Task: estimate the DFT-PBEsol result for hexagonal Y3PdNiCuSi3 (P-6).
Answer: bulk elastic modulus 117 GPa

Q: What does PET-OMat-S (machine-learned potential) give for Co2WSi3 (P-4m2)?
A: The bulk elastic modulus is 199 GPa.

Q: What does vdW-DF-C09 give for cubic CaS2 (Pa-3)?
A: The bulk elastic modulus is 51 GPa.

Q: What does vdW-DF-cx give for cubic CoIn (Pm-3m)?
A: The bulk elastic modulus is 147 GPa.

Q: What does DFT-PBEsol give for orthorhombic Cs2AgCl (Cmcm)?
A: The bulk elastic modulus is 10 GPa.

Task: estimate the DFT-PBEsol result for hexagonal Pt2Zn (P63/mmc).
Answer: bulk elastic modulus 221 GPa

Q: What does PET-OMat-S (machine-learned potential) give for orthorhombic Au2CoGeS4 (Pmn21) (remark: not the ground state; doubtful: it relaxed to a cell whose proportions differ from the given one's by over 8%)?
A: The bulk elastic modulus is 14 GPa.

Q: What does DFT-PBEsol give for tetragonal UNi2P2 (P4/nmm)?
A: The bulk elastic modulus is 187 GPa.

Task: estimate the DFT-r2SCAN result for Zr8Co6PdPt (P2/m).
Answer: bulk elastic modulus 140 GPa

Q: What does DFT-PBEsol give for tetragonal SrNi2GaAl (I-4m2)?
A: The bulk elastic modulus is 86 GPa.

Task: estimate the PET-OMAD-S (machine-learned potential) result for Cd3Zn3SeTe5 (P2/m).
Answer: bulk elastic modulus 56 GPa

Q: What does PET-MAD-S 1.6 (machine-learned potential) give for orthorhombic MgHg2SSe2 (Cmc21)?
A: The bulk elastic modulus is 49 GPa.